{"formula": "clean (110) surface of tungsten", "case": "reaction Hf(NEtMe)4 → Hf(NEtMe)3* + NEtMe* (Hf(NEtMe)4 = tetrakis(ethylmethylamido)hafnium) at a full inhibitor layer of acetic acid (bound by AcOH → C2H3O2* + ½ H2; 7.4 per nm²), 1.48 nm² supercell, gas pressure 10 Pa", "xc": "transition-state theory on optB88-vdW//r²SCAN+rVV10", "remark": "not checked against measurements; a surface atom is drawn up, over an unknown barrier; from a constrained structure, not a true saddle; the inhibitors move aside, over an unknown barrier; with estimated vibrations", "lg(k/s⁻¹) for the reaction starting from the adsorbed state, 250 °C": -58.4}